{"compound": "Pt₂Ru₅Si₂Ge₂", "space_group": "P3m1", "system": "external pressure of 20 GPa", "method": "PBEsol", "volume per atom [Å3/atom]": 13.4}
{"compound": "D019 WCo3", "space_group": "P63/mmc", "method": "r2SCAN", "density of states N(E) averaged over approximately EF ± 0.2 eV [states/eV per atom]": 0.587, "spin polarization around the Fermi energy [%]": 19.04, "highest spin moment of any atom [Bohr magnetons]": 0.744}